With rev-vdW-DF2, we obtain for a bilayer of GaSe-type Ga2SSe (Se-Ga-Ga-S from the bottom) on SnS2 in AbC CbbC stacking (registry given bottom first, anions in caps, strained to a shared lattice constant a) (remark: not checked against measurements) a potential step ΔV (upper minus lower vacuum) of -209.9 mV.
With HSE06-D3(BJ) on r²SCAN+rVV10 geometries, we obtain for a bilayer of GaSe-type GaInS2 (S-Ga-In-S from the bottom) on HfSe2 midway between AbC AbbA and AbC BccB stacking (sites lettered from the bottom, anions in capitals, strained to a common lattice) (remark: not checked against measurements) a potential step ΔV (upper minus lower vacuum) of -390.0 mV.
With HSE06-D3(BJ) on r²SCAN+rVV10 geometries, we obtain for a parallel bilayer of GaS in AbbA BccB stacking (under a vertical pressure of 2 GPa, sites lettered from the bottom, anions in capitals) (remark: not checked against measurements) a potential step ΔV (upper minus lower vacuum) of -15.3 mV.
Calculations on a parallel bilayer of CdI2-type ZnBr2 on SnSe2 midway between AbC AbC and AbC BcA stacking (registry given bottom first, anions in caps, strained to a shared lattice constant a) with rev-vdW-DF2 (remark: not checked against measurements) yield a potential step ΔV (upper minus lower vacuum) of 95.0 mV.
Calculations on a bilayer of GaSe-type Ga2SeTe (Se-Ga-Ga-Te from the bottom) on SnSe2 in AbC BccB stacking (registry given bottom first, anions in caps, strained to a shared lattice constant a) with rev-vdW-DF2 (remark: not checked against measurements; rough, as the gap is nearly or fully closed) yield a potential step ΔV (upper minus lower vacuum) of 528.1 mV, a wavenumber of the rigid-layer shear mode of 13.2 cm-1 and a rigid-layer breathing mode frequency of 25.2 cm-1.
With optB86b-vdW, we obtain for PtSSe on HfS2 with the S plane at the interface (S-Pt-Se upward), AbC CbA stacking (registry given bottom first, anions in caps, strained to a shared lattice constant a) (remark: not checked against measurements) a potential step ΔV (upper minus lower vacuum) of 823.3 mV.
With rev-vdW-DF2, we obtain for a bilayer of GaSe-type GaInSe2 (Se-Ga-In-Se from the bottom) on GaSe-type GaInSe2 (Se-In-Ga-Se from the bottom) in AbbA BccB stacking (sites labeled bottom to top, uppercase for anions and lowercase for cations) (remark: not checked against measurements) a potential step ΔV (upper minus lower vacuum) of -21.8 mV, a wavenumber of the rigid-layer shear mode of 13.5 cm-1, a rigid-layer breathing mode frequency of 23.7 cm-1 and a ⟨φ⟩_top − ⟨φ⟩_bottom (layer averages of the electrostatic potential at the atoms) of -22.9 mV.
Calculations on a bilayer of MoSiGeN4 (N-Ge-N-Mo-N-Si-N from the bottom) on WSi2N4 in AbBcBbA CbBaBbC stacking (registry given bottom first, anions in caps, strained to a shared lattice constant a) with HSE06-D3(BJ) on r²SCAN+rVV10 geometries (remark: not checked against measurements) yield a potential step ΔV (upper minus lower vacuum) of 572.5 mV.
Calculations on a van der Waals bilayer of MoSSe in AbA BcB registry with the S sides of its two S-Mo-Se layers facing each other (ε_biaxial = -2%, registry given bottom first, anions in caps) with optB86b-vdW (remark: not checked against measurements) yield a potential step ΔV (upper minus lower vacuum) of -66.2 mV, a wavenumber of the rigid-layer shear mode of 19.6 cm-1, a rigid-layer breathing mode frequency of 32.4 cm-1, a valence-band splitting Δv(K) between the two highest bands of 68 meV and a ⟨φ⟩_top − ⟨φ⟩_bottom (layer averages of the electrostatic potential at the atoms) of -64.2 mV.
Calculations on a bilayer of SnSSe (S-Sn-Se from the bottom) on GaSe in AbbA BcA stacking (sites lettered from the bottom, anions in capitals, strained to a common lattice) with optB86b-vdW (remark: not checked against measurements) yield a potential step ΔV (upper minus lower vacuum) of 152.0 mV, a wavenumber of the rigid-layer shear mode of 16.4 cm-1 and a rigid-layer breathing mode frequency of 27.8 cm-1.
Calculations on a bilayer of WSiGeN4 (N-Si-N-W-N-Ge-N from the bottom) in AbBcBbA BaAcAaB stacking (sites labeled bottom to top, uppercase for anions and lowercase for cations) with HSE06-D3(BJ) on r²SCAN+rVV10 geometries (remark: not checked against measurements) yield a potential step ΔV (upper minus lower vacuum) of -1082.0 mV.
Calculations on a bilayer of WSiGeN4 (N-Si-N-W-N-Ge-N from the bottom) on WSi2N4 midway between AbBcBbA BaAcAaB and AbBcBbA CbBaBbC stacking (registry given bottom first, anions in caps, strained to a shared lattice constant a) with HSE06-D3(BJ) on r²SCAN+rVV10 geometries (remark: not checked against measurements) yield a potential step ΔV (upper minus lower vacuum) of -557.8 mV.